Simulation summary

When Fe6GaSn (P-6m2) (spins alternating (0001) planes) is calculated with DFT-PBEsol, the mean atomic volume is 12.2 Å³/atom.

We ran DFT-PBE on YGaAlN$_3$ (Amm2) (remark: doubtful: it includes the strain energy of another functional's geometry) and found that its formation energy is -0.69 eV/atom.

When Cd4S2SeTe (Pm) is calculated with DFT-PBEsol (remark: doubtful: the gap is so narrow that the bands may be inverted), the electron band mass is 0.06 m₀.

We ran MS2 on Cd$_3$PbS$_4$ (Pm$\bar{3}$m) and found that its density of states within about 0.2 eV of the Fermi energy is 0.117 states/eV per atom.

When VAsO5 (P-1) (+3% biaxial strain in the (001) plane, other dimensions held) is calculated with PBE+D3(BJ) (remark: doubtful), the harmonic mean of the directional hole effective masses is 7.888 m₀.

We ran PET-MAD-S 1.6 (machine-learned potential) on BaSrF$_2$Cl$_2$ (R$\bar{3}$m) and found that its K$_0$ is 30 GPa.

We ran GW (G₀W₀@PBEsol) on SiGe (P3m1) ((0001) biaxial strain, ε = +1.5%) and found that its computed E$_g$ is 0.77 eV. In experiments on Si0.5Ge0.5 (alloy, amorphous), the optical gap is 1.45 eV (film, hydrogenated a-Si,Ge:H, about 50 at.% Ge, glow discharge, Tauc plot).

We ran PBEsol+D3 on a sheet of GaS and found that its wavenumber of the lowest-lying optical phonon at the Brillouin zone centre (negative if imaginary) is 69.18 cm^-1.

When Ga$_4$AlSb$_5$ (I$\bar{4}$) is calculated with PBE0@PBE, the computed minimum direct energy gap is 1.534 eV. As measured, Al0.2Ga0.8Sb (alloy, F-43m) has a band gap of 0.94 eV (300 K, cast ingot, p-type 8.6e17 to 2.8e18 cm-3, optical).

When a sheet of Al4TeSeS2 is calculated with BLYP, the computed E$_g$ is 1.88 eV.

When ZrGeO4 (P21/c) is calculated with MACE-MPA-0 (machine-learned potential), the K$_0$ is 184 GPa. In the lab, ZrGeO4 (I41/a) shows a bulk modulus of 238 GPa.

We ran GFN1-xTB (tight binding) on Zr$_2$SeS (Imm2) and found that its density of states within about 0.2 eV of the Fermi energy is 1.723 states/eV per atom, its avg. Fermi velocity v$_F$ is 0.560 10⁵ m/s, its G$_H$ is 32.24 GPa, its Young's modulus E in the Hill approximation is 81.73 GPa, its Poisson's ratio (Hill) is 0.267 and its isotropic aggregate V$_P$ is 4.179 km s⁻¹.

When ScMn$_5$Sn$_2$C$_2$ (I4/mmm) ((110) biaxial strain, ε = +1.5%) is calculated with DFT-PBE, the lattice parameter a is 5.754 Å, the length of lattice vector c is 8.704 Å, the density is 6.701 g/cm^3, the mean nearest-neighbor separation is 2.226 Å, the shortest Mn–neighbor distance in the first coordination shell is 2.004 Å and the maximum first-shell bond length around manganese is 2.081 Å.

When Hf$_3$ZrTi$_2$N$_6$ (P$\bar{1}$) ((001) biaxial strain, ε = +0.8%) is calculated with DFT-r2SCAN, the density of states within about 0.4 eV of the Fermi energy is 0.366 states/eV per atom, the energy relative to the unstrained structure is 2.144 meV/atom and the mean in-plane stress (negative in compression) is 3.771 GPa.

When Ge$_4$C (Imma) (fixed Si$_4$C cell) is calculated with DFT-PBEsol, the density of states within about 0.2 eV of the Fermi energy is 0.185 states/eV per atom.

When SnCSi$_6$ (R3m) is calculated with GFN1-xTB (tight binding), the wavenumber of the lowest-lying optical phonon at the Brillouin zone centre (negative if imaginary) is 67.66 cm^-1.

When SrBaTi$_2$O$_6$ (Fm$\bar{3}$m) is calculated with DFT-PBEsol, the formation energy is -3.24 eV/atom.

We ran DFT-PBEsol on Ga$_2$Al$_2$N$_3$P (Pm) and found that its formation energy is -0.69 eV/atom.

When ilmenite-type ZnSiO3 (R-3) is calculated with DFT-PBEsol, the energy relative to the Imm2 phase is -78.44 meV/atom.

We ran DFT-PBEsol on Pb2SSe (Imma) and found that its density is 8.079 g/cm^3, its mean nearest-neighbor separation is 2.980 Å, its lattice parameter a is 8.485 Å, its length of lattice vector b is 12.00 Å and its length of lattice vector c is 8.486 Å.

We ran DFT-PBE on Sr2ZrPbO6 (Fm-3m) and found that its mean atomic volume is 15.1 Å³/atom.

When Si$_7$C (P$\bar{4}$3m) ((001) biaxial strain, ε = -1.5%) is calculated with CHGNet 0.3.0 (machine-learned potential), the energy relative to the unstrained structure is 1.796 meV/atom and the mean in-plane stress (negative in compression) is -1.178 GPa.

We ran DFT-r2SCAN on TiTaSi$_2$ (Pmm2) (at p = 2.5 GPa) and found that its density of states within about 0.4 eV of the Fermi energy is 0.482 states/eV per atom.

When copper(I) bromide (Fm$\bar{3}$m) is calculated with optB88-vdW, the computed E$_g$ is 0.47 eV. When CuBr (F-43m) is measured, the band gap is 2.94 eV (298 K).